We ran r2SCAN+rVV10 on the ligand transfer F* + HCl → Cl* + HF, which hands Cl to a top Ga atom (originally bonded to 3 F and 2 O) on fluorine-passivated β-Ga2O3(010) with 11.6 fluorine atoms per nm² (cell area 1.37 nm²) (remark: the surface is metastable, as it has a lower form) and found that its length of the newly formed Cl-Ga bond in the product is 2.35 Å. When the reaction HfCl3* → HfCl2* + Cl* (further dissociation; following HfCl4 → HfCl3* + Cl*; the grafted Hf is bonded to three O of the surface) on adsorbate-free amorphous InGaZnO4 (simulation cell of area 1.16 nm²) is calculated with r2SCAN+rVV10 (remark: one patch of a glass that a learned potential made; other bonds change too), the length of the newly formed Cl–Ga bond in the product is 2.54 Å.